Calculated properties

When a neutral N atom on Ge's site in H-covered Ge(001)-2×1 (1.28 nm² cell) is calculated with r²SCAN+rVV10 (remark: includes a rearrangement of the surface), the mean length of the N atom's bonds to the host (in the second atomic layer) is 1.93 Å, the mean length of the N atom's bonds to the host (in the third atomic layer (between the dimer rows)) is 1.97 Å and the mean length of the N atom's bonds to the host (in the fourth atomic layer (between the dimer rows)) is 1.97 Å.
When a neutral N atom on Si's site in clean Si(001)-2×1, with its top layer of Ge (2.36 nm² cell) is calculated with r²SCAN+rVV10 (remark: includes a rearrangement of the surface), the mean length of the N atom's bonds to the host (in the second atomic layer) is 2.02 Å, the mean length of the N atom's bonds to the host (in the third atomic layer (between the dimer rows)) is 1.83 Å, the mean length of the N atom's bonds to the host (in the third atomic layer (under a dimer row)) is 1.96 Å, the mean length of the N atom's bonds to the host (in the fourth atomic layer (between the dimer rows)) is 1.83 Å, the mean length of the N atom's bonds to the host (in the fourth atomic layer (under a dimer row)) is 1.82 Å and the mean length of the N atom's bonds to the host (in the sixth atomic layer) is 1.84 Å.
We ran r²SCAN+rVV10 on a neutral N atom on Si's site in clean Si(001)-2×1 with +1.5% in-plane biaxial strain (cell cross-section 2.44 nm² parallel to the surface) and found that its mean length of the N atom's bonds to the host (in the ninth atomic layer) is 1.85 Å.